surface reaction Si2H6* → SiH3SiH2* + H* on silicon-terminated tetragonal MoSi2(112) precovered with 9.7 CO/nm², simulation cell of 1.24 nm² in the surface plane
functional: r2SCAN+rVV10//rev-vdW-DF2
remark: the same calculation in rev-vdW-DF2 missed its lab check on clean surfaces' barriers; the surface itself rearranges; the layer has a lower arrangement that the search missed; the layer rearranges into a higher form than its reference, and a lower one may exist; may include a further rebuilding of the surface; a lower path may have been missed; the top lies below the separated reactants or products
activation energy from the adsorbed reactant: 0.31 eV

splitting of chemisorbed HCl into chlorine and hydrogen adatoms on Ir(111) pre-covered by chlorine at 7.8 atoms/nm², simulation cell of 1.03 nm² in the surface plane
functional: r2SCAN+rVV10//rev-vdW-DF2
remark: the same calculation in rev-vdW-DF2 missed its lab check on clean surfaces' barriers; the search may have missed a lower arrangement of the layer
activation energy from the adsorbed reactant: 0.60 eV
E_a,rev (from separately adsorbed products): 0.64 eV
apparent activation energy relative to the gas-phase reactant: 0.35 eV

splitting of surface-bound Si2Cl6 into surface-bound SiCl2SiCl3 and one chlorine adatom on the Si termination of C54-TiSi2(111) precovered with C6H6 at an areal density of 1.7 nm⁻², simulation cell of 1.82 nm² in the surface plane
functional: rev-vdW-DF2
remark: this method missed its lab check on clean surfaces' barriers
activation energy from the adsorbed reactant: 0.32 eV
apparent activation energy relative to the gas-phase reactant: -0.40 eV

reaction SiH2I2* → SiHI2* + H* on Si-terminated PtSi(011) (axes b < a < c) precovered with 3.8 CH3 per nm², simulation cell of 1.58 nm² in the surface plane
functional: optB88-vdW//rev-vdW-DF2
remark: the same calculation in rev-vdW-DF2 missed its lab check on clean surfaces' barriers
activation energy from the adsorbed reactant: 0.26 eV
E_a,rev (from separately adsorbed products): 1.55 eV